Relaxed structures from a DFT study of Fe on B's site in Al7BN8 (Cm)

They can include metastable forms and reference structures, such as a clean host or a free molecule. Learned potentials proposed many of the starting structures, and made any amorphous part.

A periodic cell (Al42B5FeN48, charge -2, net moment 3 μB), relaxed in DD-RSH-CAM:
96
Lattice="9.7657 0 0.0055 4.8829 -9.1373 0.0027 -0.0177 0 -10.5579" pbc="T T T"
Al 4.856 -3.04 -10.551
Al 5 -6.079 -10.536
Al 9.739 -6.098 -10.548
N 12.893 -6.083 -10.534
N 8.01 -3.054 -10.537
Al 9.883 -3.059 -10.533
Al 0.008 0 -10.55
N 3.117 0 -10.533
Al 5.001 0 -10.539
Al 7.375 -7.585 -9.685
N 10.414 -7.597 -9.682
Al 12.263 -7.583 -9.659
Al 2.493 -1.554 -9.689
Al 7.379 -1.555 -9.662
N 5.531 -1.541 -9.685
N 5.481 -7.623 -9.643
Al 2.482 -4.606 -9.63
N 10.36 -4.602 -9.622
N 5.477 -4.535 -9.625
Al 7.365 -4.532 -9.628
N 10.364 -1.513 -9.64
N 3.197 -1.845 -8.051
N 8.079 -7.295 -8.047
Al 4.89 -7.59 -7.859
Al 9.872 -7.577 -7.891
Al 4.989 -1.56 -7.894
Al 9.772 -1.547 -7.856
N 12.736 -7.465 -7.809
N 3.016 -4.782 -7.781
Al 4.928 -4.574 -7.844
Al 9.812 -4.564 -7.842
N 7.899 -4.357 -7.779
N 7.852 -1.674 -7.812
N 5.533 -6.086 -6.996
N 10.604 -6.073 -6.995
B 12.209 -6.101 -7.023
Al 7.38 -6.014 -6.999
Al 2.497 -3.125 -7.002
N 5.721 -3.063 -6.998
N 10.416 -3.051 -6.994
B 7.325 -3.039 -7.025
N 0.387 0.001 -7.024
Fe 2.555 -0.002 -7.038
N 5.5 0 -6.991
Al 7.402 -0.001 -6.966
N 12.761 -6.102 -5.383
N 7.878 -3.037 -5.387
Al 4.885 -6.1 -5.279
N 8.006 -6.086 -5.251
Al 9.889 -6.094 -5.257
N 3.124 -3.052 -5.254
Al 5.006 -3.044 -5.259
Al 9.768 -3.038 -5.277
Al 0.069 0 -5.25
Al 4.895 0 -5.212
N 7.948 0 -5.198
N 3.103 -0.001 -4.916
Al 2.499 -4.553 -4.378
N 5.5 -4.594 -4.361
Al 7.381 -4.586 -4.374
N 10.382 -4.543 -4.358
N 5.481 -7.588 -4.341
Al 7.376 -7.563 -4.291
N 10.405 -7.601 -4.331
Al 12.259 -7.633 -4.34
Al 2.493 -1.576 -4.294
N 5.522 -1.536 -4.333
Al 7.376 -1.506 -4.343
N 10.364 -1.549 -4.338
Al 4.96 -7.624 -2.567
Al 9.835 -7.589 -2.573
Al 4.96 -4.56 -2.586
Al 9.842 -4.577 -2.583
Al 4.951 -1.549 -2.576
Al 9.844 -1.513 -2.565
N 12.809 -7.746 -2.491
N 7.916 -7.426 -2.458
N 7.927 -4.671 -2.537
N 3.045 -4.469 -2.54
N 3.032 -1.714 -2.461
N 7.928 -1.394 -2.494
N 5.703 -6.08 -1.733
B 7.358 -6.079 -1.705
N 10.431 -6.08 -1.707
Al 12.268 -6.091 -1.694
B 2.475 -3.061 -1.708
N 5.548 -3.057 -1.709
N 10.586 -3.055 -1.73
Al 7.385 -3.048 -1.697
N 0.677 0.001 -1.717
Al 2.516 -0.001 -1.711
N 5.705 0.001 -1.743
B 7.351 -0.001 -1.714
N 7.857 -6.046 -0.177
N 2.974 -3.093 -0.181
N 7.896 -0.001 -0.129

A periodic cell (Al42B5FeN48, charge -3, net moment 4 μB), relaxed in DD-RSH-CAM with forces of up to 0.11 eV/Å left:
96
Lattice="9.7657 0 0.0055 4.8829 -9.1373 0.0027 -0.0177 0 -10.5579" pbc="T T T"
Al -0.006 -0.006 -10.557
Al 9.864 -9.123 -10.535
Al 4.984 -6.099 -10.537
N 12.876 -6.079 -10.52
N 3.098 -0.008 -10.499
N 10.388 -7.581 -9.659
Al 7.367 -4.528 -9.706
Al 2.487 -1.567 -9.692
Al 7.373 -1.55 -9.738
N 5.511 -1.541 -9.699
N 5.474 -7.636 -9.621
Al 7.367 -7.6 -9.644
Al 12.245 -7.569 -9.634
Al 2.483 -4.598 -9.636
N 10.368 -4.591 -9.624
N 5.478 -4.547 -9.648
N 10.364 -1.519 -9.634
N 3.147 -1.745 -7.989
Al 4.873 -7.594 -7.851
Al 9.879 -7.57 -7.872
N 8.043 -7.406 -7.94
Al 4.939 -4.589 -7.866
N 7.901 -4.389 -7.869
N 7.841 -1.652 -7.89
Al 4.995 -1.572 -7.912
Al 9.74 -1.566 -7.864
N 12.73 -7.47 -7.779
N 3.022 -4.766 -7.786
Al 9.812 -4.546 -7.847
B 7.334 -3.048 -7.082
N 5.538 -6.095 -7
N 10.599 -6.067 -6.991
B 12.215 -6.099 -7
Al 7.388 -5.986 -6.981
Al 2.49 -3.127 -6.982
N 5.695 -3.073 -7.046
N 10.411 -3.045 -6.977
N 0.455 -0.013 -7.025
Fe 2.551 -0.021 -7.002
N 5.48 -0.011 -6.992
Al 7.377 -0.035 -6.959
N 7.843 -3.036 -5.617
N 12.774 -6.102 -5.386
Al 4.91 -6.086 -5.267
N 3.142 -3.04 -5.253
Al 5.041 -3.047 -5.266
Al 9.886 -6.083 -5.242
N 8.007 -6.047 -5.23
Al 9.708 -3.037 -5.228
Al 0.048 -0.006 -5.239
Al 4.945 -0.011 -5.187
N 7.941 -0.041 -5.194
N 7.993 -9.118 -5.006
N 5.522 -4.587 -4.363
N 10.408 -4.553 -4.364
Al 2.511 -4.543 -4.362
N 10.395 -1.524 -4.356
N 5.485 -7.595 -4.344
N 10.406 -7.602 -4.325
Al 12.267 -7.649 -4.33
Al 7.386 -7.54 -4.272
Al 7.449 -4.457 -4.291
Al 2.509 -1.563 -4.283
Al 7.444 -1.639 -4.268
N 5.543 -1.54 -4.332
Al 4.943 -7.648 -2.561
Al 9.826 -7.565 -2.558
Al 5.007 -4.573 -2.583
Al 9.752 -4.517 -2.607
Al 9.749 -1.569 -2.595
Al 5.002 -1.536 -2.565
N 12.799 -7.669 -2.49
N 3.077 -4.443 -2.529
N 3.067 -1.7 -2.459
N 7.914 -7.516 -2.444
N 7.867 -4.906 -2.428
N 7.871 -1.174 -2.399
Al 7.471 -3.05 -1.903
N 10.562 -9.087 -1.717
B 12.23 -9.066 -1.694
N 5.68 -6.133 -1.713
B 7.36 -6.147 -1.686
N 10.42 -6.04 -1.715
Al 12.257 -6.043 -1.697
B 2.49 -3.057 -1.715
N 5.591 -3.058 -1.733
N 10.636 -3.051 -1.719
N 0.659 -0.037 -1.72
Al 2.498 -0.039 -1.691
N 3.008 -3.086 -0.161
N 12.766 -9.082 -0.082
N 7.859 -6.107 -0.12
N 8.031 -3.05 -0.064
Al 9.756 -6.082 -0.004
Al 4.912 -3.05 -0.034
Al 9.896 -3.055 0.001

A periodic cell (Al42B5FeN48, charge -2, net moment 5 μB), relaxed in DD-RSH-CAM with forces of up to 0.18 eV/Å left:
96
Lattice="9.7657 0 0.0055 4.8829 -9.1373 0.0027 -0.0177 0 -10.5579" pbc="T T T"
Al 0.001 -0.004 -10.553
Al 9.875 -9.13 -10.535
Al 4.995 -6.092 -10.536
N 12.887 -6.084 -10.529
Al 9.882 -3.056 -10.546
N 3.107 -0.005 -10.512
Al 7.374 -7.589 -9.67
N 10.398 -7.584 -9.671
Al 7.369 -4.525 -9.671
Al 2.491 -1.564 -9.699
Al 7.376 -1.553 -9.701
N 5.518 -1.545 -9.69
N 5.481 -7.632 -9.628
Al 12.254 -7.576 -9.649
Al 2.486 -4.608 -9.636
N 10.369 -4.594 -9.624
N 5.483 -4.544 -9.638
N 10.365 -1.518 -9.634
N 8.051 -7.39 -7.972
N 3.154 -1.755 -8
Al 4.873 -7.595 -7.857
Al 9.885 -7.567 -7.886
Al 4.94 -4.589 -7.858
Al 4.996 -1.573 -7.905
Al 9.744 -1.559 -7.862
N 12.73 -7.472 -7.793
N 3.025 -4.768 -7.788
Al 9.817 -4.55 -7.847
N 7.904 -4.38 -7.829
N 7.841 -1.656 -7.848
N 5.537 -6.097 -6.999
N 10.598 -6.068 -6.993
B 12.212 -6.098 -7
Al 7.386 -5.999 -6.992
Al 2.496 -3.13 -6.993
N 5.703 -3.072 -7.022
B 7.328 -3.045 -7.046
N 10.415 -3.044 -6.985
N 0.448 -0.011 -7.022
Fe 2.552 -0.015 -7.019
N 5.477 -0.006 -6.992
Al 7.371 -0.015 -6.962
N 7.856 -3.037 -5.52
N 12.765 -6.101 -5.391
Al 4.897 -6.094 -5.274
N 3.13 -3.042 -5.252
Al 5.021 -3.047 -5.261
Al 9.738 -3.037 -5.25
N 8.003 -6.068 -5.24
Al 9.886 -6.086 -5.248
Al 0.045 -0.004 -5.241
Al 4.928 -0.006 -5.192
N 7.935 -0.022 -5.2
N 7.981 -9.122 -5
N 5.51 -4.593 -4.362
Al 2.503 -4.546 -4.371
N 10.393 -4.548 -4.36
N 5.479 -7.595 -4.343
Al 7.378 -7.551 -4.277
N 10.4 -7.602 -4.327
Al 12.258 -7.639 -4.335
Al 7.411 -4.529 -4.337
Al 2.504 -1.564 -4.286
Al 7.411 -1.57 -4.306
N 5.533 -1.537 -4.331
N 10.382 -1.531 -4.349
Al 4.952 -7.637 -2.561
Al 9.833 -7.578 -2.559
Al 4.985 -4.566 -2.583
Al 9.797 -4.545 -2.593
Al 4.981 -1.542 -2.567
Al 9.798 -1.543 -2.578
N 12.805 -7.705 -2.494
N 7.918 -7.48 -2.453
N 7.891 -4.814 -2.474
N 3.06 -4.447 -2.534
N 3.055 -1.698 -2.463
N 7.897 -1.26 -2.439
Al 7.436 -3.046 -1.804
N 10.574 -9.112 -1.727
B 12.231 -9.097 -1.701
N 5.692 -6.108 -1.723
B 7.356 -6.108 -1.698
N 10.428 -6.057 -1.713
Al 12.266 -6.065 -1.697
B 2.487 -3.065 -1.712
N 5.578 -3.058 -1.723
N 10.618 -3.054 -1.724
N 0.668 -0.021 -1.717
Al 2.507 -0.019 -1.696
N 3 -3.092 -0.162
N 12.771 -9.109 -0.101
N 7.863 -6.075 -0.14
Al 9.761 -6.084 -0.002
Al 4.9 -3.051 -0.018
N 8.029 -3.049 -0.029

A periodic cell (Al42B5FeN48, charge -2, net moment 3 μB), relaxed in HSE06:
96
Lattice="9.7657 0 0.0055 4.8829 -9.1373 0.0027 -0.0177 0 -10.5579" pbc="T T T"
Al -0.004 -0.003 -10.552
Al 9.874 -9.129 -10.536
Al 4.995 -6.092 -10.538
N 12.886 -6.083 -10.528
Al 9.881 -3.057 -10.548
N 3.107 -0.004 -10.513
Al 7.371 -7.597 -9.662
N 10.397 -7.585 -9.666
Al 7.369 -4.526 -9.67
Al 2.488 -1.557 -9.694
Al 7.377 -1.551 -9.7
N 5.515 -1.544 -9.687
N 5.48 -7.633 -9.629
Al 12.256 -7.578 -9.645
Al 2.486 -4.605 -9.635
N 10.367 -4.595 -9.624
N 5.481 -4.542 -9.638
N 10.364 -1.517 -9.636
N 8.041 -7.414 -7.952
N 3.142 -1.731 -7.984
Al 4.882 -7.596 -7.857
Al 9.882 -7.575 -7.879
Al 4.937 -4.585 -7.858
Al 4.993 -1.566 -7.9
Al 9.752 -1.562 -7.864
N 12.736 -7.47 -7.788
N 3.022 -4.768 -7.786
Al 9.815 -4.554 -7.846
N 7.902 -4.38 -7.827
N 7.846 -1.659 -7.847
N 5.536 -6.095 -6.999
N 10.6 -6.07 -6.994
B 12.213 -6.097 -7.003
Al 7.383 -6.002 -6.987
Al 2.492 -3.126 -6.987
N 5.703 -3.069 -7.023
B 7.329 -3.046 -7.048
N 10.413 -3.047 -6.983
N 0.478 -0.014 -7.026
Fe 2.552 -0.019 -7.022
N 5.487 -0.007 -6.992
Al 7.378 -0.016 -6.964
N 7.853 -3.038 -5.524
N 12.763 -6.099 -5.391
Al 4.894 -6.092 -5.273
N 3.131 -3.043 -5.251
Al 5.022 -3.046 -5.262
Al 9.734 -3.037 -5.251
N 8.004 -6.065 -5.238
Al 9.887 -6.087 -5.249
Al 0.061 -0.005 -5.244
Al 4.926 -0.006 -5.202
N 7.947 -0.022 -5.203
N 7.97 -9.12 -5.029
N 5.512 -4.593 -4.362
Al 2.504 -4.547 -4.367
N 10.391 -4.546 -4.359
N 5.481 -7.593 -4.344
N 10.4 -7.605 -4.329
Al 12.263 -7.639 -4.337
Al 7.377 -7.548 -4.283
Al 7.415 -4.524 -4.332
Al 2.502 -1.564 -4.292
Al 7.416 -1.572 -4.306
N 5.534 -1.534 -4.335
N 10.381 -1.535 -4.348
Al 4.951 -7.636 -2.562
Al 9.832 -7.579 -2.562
Al 4.983 -4.566 -2.583
Al 9.795 -4.545 -2.592
Al 4.978 -1.539 -2.569
Al 9.796 -1.542 -2.577
N 12.804 -7.707 -2.494
N 7.918 -7.479 -2.455
N 7.891 -4.819 -2.468
N 3.059 -4.445 -2.53
N 3.053 -1.699 -2.465
N 7.897 -1.256 -2.438
Al 7.437 -3.047 -1.809
N 10.575 -9.112 -1.728
B 12.231 -9.099 -1.704
N 5.693 -6.108 -1.724
B 7.357 -6.112 -1.698
N 10.427 -6.058 -1.712
Al 12.266 -6.066 -1.699
B 2.486 -3.061 -1.714
N 5.577 -3.056 -1.724
N 10.617 -3.052 -1.725
N 0.667 -0.02 -1.716
Al 2.508 -0.018 -1.699
N 2.995 -3.088 -0.164
N 12.766 -9.109 -0.104
N 7.859 -6.08 -0.139
Al 9.758 -6.086 0.001
Al 4.898 -3.049 -0.018
N 8.028 -3.049 -0.03
